DFT results

crystal & case & method & remark & result \\
\hline
bare, unpassivated ($\bar{1}$11) surface of the monoclinic polymorph of ZrO$_2$ & C atom (in C3H9Si; bonded to 3 H and Si; one of 3 alike) of reacted SiHMe3 (split into C3H9Si (on O) and H (on Zr)), at a coverage of 0.75/nm² & r2SCAN ΔSCF on r2SCAN+rVV10 geometries & its lab check passed, but had no case like this; other products may be lower & C 1s binding energy (referenced to the vacuum level of the adsorbate-free surface, calibrated to one measured line) 289.23 eV \\
Mo(110) (clean surface) & C atom (in C2H5; bonded to 3 H and C, and to Mo of the surface) of reacted AlEt3 (split into C4H10Al (on Mo) and C2H5 (on Mo)), at a coverage of 0.89/nm² & r2SCAN on r2SCAN+rVV10 geometries & other products may be lower & Q$_{Bader}$ of C (ground state) -0.05 e; QTAIM charge of C in the presence of the core hole, including the hole's charge -1.11 e; change in adsorbate Bader electron population from the ground state to the core-hole state (overestimates electron transfer) 0.62 \\